Ga₉Pt₂Yb₃ (space group #71) / r2SCAN meta-GGA / imaginary part of the interband dielectric function at 3 eV 16 / imaginary part of the interband dielectric function at 5 eV 8.1
BiSc₂Te (space group #160) / r2SCAN+rVV10 / imaginary part of the interband dielectric function at 0.5 eV 12 / imaginary part of the interband dielectric function at 0.75 eV 22 / imaginary part of the interband dielectric function at 1 eV 16 / imaginary part of the interband dielectric function at 1.25 eV 8.9 / imaginary part of the interband dielectric function at 1.5 eV 9.9 / imaginary part of the interband dielectric function at 2 eV 13
Sc₈C₃OSe₃ (space group #166) / r2SCAN meta-GGA / imaginary part of the interband dielectric function at 3 eV 7.8 / imaginary part of the interband dielectric function at 5 eV 8.2
Al₂NiSc (space group #63) / r2SCAN meta-GGA / imaginary part of the interband dielectric function at 0.5 eV 34 / imaginary part of the interband dielectric function at 0.75 eV 27 / imaginary part of the interband dielectric function at 1 eV 18 / imaginary part of the interband dielectric function at 1.25 eV 38 / imaginary part of the interband dielectric function at 1.5 eV 30 / imaginary part of the interband dielectric function at 2 eV 19
Ca4In2Ga (space group R-3m) / r2SCAN meta-GGA / imaginary part of the interband dielectric function at 0.5 eV 56 / imaginary part of the interband dielectric function at 0.75 eV 39 / imaginary part of the interband dielectric function at 1 eV 41 / imaginary part of the interband dielectric function at 1.25 eV 32 / imaginary part of the interband dielectric function at 1.5 eV 22 / imaginary part of the interband dielectric function at 2 eV 13
Co5Ni3 (space group I-4m2) / r2SCAN meta-GGA / imaginary part of the interband dielectric function at 3 eV 17 / imaginary part of the interband dielectric function at 5 eV 4.0
ZrMg₁₄Sc (space group #123) / r2SCAN meta-GGA / imaginary part of the interband dielectric function at 0.5 eV 76 / imaginary part of the interband dielectric function at 0.75 eV 79 / imaginary part of the interband dielectric function at 1 eV 59 / imaginary part of the interband dielectric function at 1.25 eV 43 / imaginary part of the interband dielectric function at 1.5 eV 39 / imaginary part of the interband dielectric function at 2 eV 20
CuRu₄V₃ (space group #166) / r2SCAN meta-GGA / imaginary part of the interband dielectric function at 3 eV 34 / imaginary part of the interband dielectric function at 5 eV 11